Calculated properties

When Ar migration by the interstitial mechanism in CuAl2 (I4/mcm) (at the highest saddle for diffusion in three dimensions, Ar next to 4 Al and 2 Cu, host Al displaced off the lattice sites) is calculated with r²SCAN, the lower local-mode energy ħω_⊥ of argon transverse to the path (frozen host) is 27 meV and the ħω of Ar (stiffer of two modes perpendicular to the path, fixed host) is 29 meV.

We ran r²SCAN on the argon interstitial ($\mathrm{Ar_{i}}$) in TiN (titanium nitride) (Fm$\bar{3}$m) (another low site, Ar takes a site of N and pushes that atom out, Ar next to 4 N and 6 Ti, host N displaced off the lattice sites, 0.55 Å from the nearest ideal N site) and found that its smallest ħω of the three localized Ar modes in a rigid host lattice is 42 meV, its Ar vibrational energy ħω (middle of three modes, frozen host lattice) is 42 meV and its highest vibrational mode energy ħω of Ar (host atoms fixed) is 49 meV.